Simulation summary

β-N4Si3 (P6_3/m), V(Si) center, charge -3, spin 1/2, about Cs symmetry, nucleus: Si with 4 N at 1.66 to 1.76 Å, 3.7 Å from the atom with the most spin, mean of 2 alike by DD-PBE0 on HSE06 geometries (remark: the isotropic part lacks core polarization) → A_iso(²⁹Si) 2.08 MHz, anisotropic ²⁹Si hyperfine constant b (A∥ = a + 2b) -1.16 MHz
hydroxylated wurtzite ZnO(0001) with 5.6 nm⁻² bridging OH, dosed to an adsorbed HCl coverage of 1.8 nm⁻², reaction HCl(g) → HCl(surface, split or whole), 1.08 nm² surface cell by r²SCAN+rVV10 (remark: not checked against measurements; a rebuilt layer, which a real surface needn't reach; the polar slab has an unscreened field) → mean ΔE_rxn from zero up to this coverage -2.40 eV, ΔE_r averaged over the coverage interval starting at 0.9 nm⁻² and ending at this coverage -2.38 eV
BiCl(OH)(H2O)4⁺ (aq), pentagonal pyramidal, singlet by B3LYP-D4/C-PCM with 12 explicit outer waters → average Bi–Cl bond length 2.847 Å, mean Bi–OH bond distance 2.119 Å, Bi–water bond distance (avg.) 2.543 Å, total number of HBs donated to the outer solvating waters 8, number of solute–outer water hydrogen bonds with the solute as acceptor 7
rutile SnO2 (P42/mnm), B on Sn's site by r²SCAN → d_NN(B–O) at q = +3 1.42 Å, B dopant offset from the lattice site at q = +3 0.92 Å, d_NN(B–O) at q = +2 1.47 Å, B dopant offset from the lattice site at q = +2 0.80 Å, d_NN(B–O) at q = 0 1.40 Å, B dopant offset from the lattice site at q = 0 1.15 Å
gas-phase DI channel e⁻ + SiH2ClBr → 2e⁻ + SiHClBr⁺ + H by CCSD(T)//ωB97X-D3(BJ) (remark: not checked against measurements) → 0 K thermochemical threshold energy 11.56 eV
clean W(110) surface, reaction Mo(CO)6 → Mo(CO)5* + CO* at a full inhibitor layer of 1,2,4-triazole (bound by triazole → C2H3N3*; 2.7 per nm²), less one molecule per cell,, 1.48 nm² supercell by r²SCAN+rVV10 (remark: an unconfirmed saddle) → Bader charge of the reacting Mo atom at the transition state 1.28 e, Bader charge of the reacting C atom at the transition state 0.44 e
a-Ga-Zn-O (cation ratio Ga:Zn = 1:5), O atom (bonded to 4 Zn; 2.88 Å from the defect) at interstitial H (charge +1; as a hydroxyl; nearest metals Zn at 2.3 Å, Zn at 2.4 Å, Zn at 2.5 Å, Zn at 2.7 Å and Zn at 2.7 Å) by r²SCAN (remark: not checked against measurements; a learned potential made the glass; includes a lasting rearrangement of the glass; without the cell's charged background, about 0.2 eV higher per unit of positive charge; with the core hole its sign may differ) → O 1s binding energy shift in the initial-state approximation, relative to the O mean in the pristine film 0.34 eV, initial-state contribution to the O 1s binding energy shift, referenced to the same atom with no defect present -0.07 eV
Si(100)-(2×1), with one F on each dimer atom, one impact of a neutral 25 eV H atom, incident along the normal, on a line that passes 1.31 Å from Si 2.5 Å below the top and 0.63 Å from Si 3.9 Å below the top, slab at 0 K, at the moment of the greatest force on the projectile by RPBE on r²SCAN geometries (remark: not checked against measurements; one trajectory, not a mean) → potential energy change ΔE_pot from the resting slab and far-off projectile 18.64 eV
amorphous indium gallium zinc oxide with an atomic ratio of In:Ga:Zn = 2:1:2, Zn atom (bonded to 4 O at 1.94 to 2.11 Å), defect-free quenched configuration #3 by r²SCAN with semicore states (remark: such values missed their lab check; a learned potential made the glass) → electric quadrupole interaction constant C_Q(⁶⁷Zn) -23.8 MHz
the gas-phase oxidative addition Rh(acac)(cod) + HI → RhH(acac)(cod)I, acac: acetylacetonate, cod: 1,5-cyclooctadiene by transition-state theory with Eckart tunneling on PW6B95-D3(BJ)//ωB97X-D3(BJ) (remark: the same calculation in ωB97M-V missed its lab check on rates; may be far slower at low pressure) → log10 of the high-pressure-limit rate constant (cm³ molecule⁻¹ s⁻¹) at 100 °C -15.8, log10 of the high-pressure-limit rate constant (cm³ molecule⁻¹ s⁻¹) at 200 °C -15.5, log10 of the high-pressure-limit rate constant (cm³ molecule⁻¹ s⁻¹) at 300 °C -15.2, log10 of the high-pressure-limit rate constant (cm³ molecule⁻¹ s⁻¹) at 400 °C -15.0
BCl* dissociation to B* and Cl* on the Rh(111) surface by rev-vdW-DF2 (remark: not checked against measurements) → ΔE_rxn (species adsorbed separately) 0.24 eV
a-InGaZnO4 obtained at a quenching rate of 3 K ps⁻¹, O atom (bonded to 3 In and 1 Ga at 1.89 to 2.28 Å), defect-free quenched configuration #2 by r²SCAN (remark: such values missed their lab check; a learned potential made the glass) → ¹⁷O quadrupolar coupling constant C_Q -2.47 MHz, electric field gradient asymmetry parameter 0.49
a-In-Zn-O (cation ratio In:Zn = 2:1), Zn atom (bonded to 4 O at 1.98 to 2.04 Å), defect-free quenched configuration #2 by r²SCAN (remark: such values missed their lab check; a learned potential made the glass) → electric quadrupole interaction constant C_Q(⁶⁷Zn) 11.0 MHz, electric field gradient asymmetry parameter 0.83
hydroxylated (101) face of α-cristobalite SiO2 with 4.9 OH nm⁻² present as single silanols, band of the rock of CH3 bonded to N (mixed with the antisymmetric deformation of CH3 bonded to N; the highest in wavenumber of 3 such; 2 modes per cell) at the reacting site after the step O-H* + HfCp(NMe2)3 → O-Hf(C5H5)(NMe2)2* + HNMe2, cell area 1.6 nm² by PBEsol (remark: not checked against measurements; the product may have lower forms) → infrared band strength per cell for out-of-plane polarisation 39 km/mol
gas-phase reaction PbF2 → PbF + F by a collision-limit estimate on ωB97M-V//PBE0-D3(BJ) (remark: not checked against measurements; spin-orbit coupling is treated only roughly) → log10 of an upper bound on the high-pressure rate constant in s⁻¹ at 200 °C -31.1, log10 of an upper bound on the high-pressure rate constant in s⁻¹ at 300 °C -22.9, log10 of an upper bound on the high-pressure rate constant in s⁻¹ at 400 °C -17.1
In3Sr (P6_3/mmc), structure optimized with r2SCAN by r²SCAN + spin-orbit coupling + Boltzmann transport with a constant mean free path (remark: the same calculation in r2SCAN missed its lab check) → low-field ordinary Hall constant at 295 K for a field applied along the a direction (positive if hole-like) 1.62 ×10⁻¹⁰ m³/C, ordinary part of the weak-field Hall coefficient at 295 K for H//c (R_H < 0 if electron-like) 7.66 ×10⁻¹⁰ m³/C, 295 K ordinary Hall coeff. (low field, avg. over directions, − for electrons, + for holes) 3.63 ×10⁻¹⁰ m³/C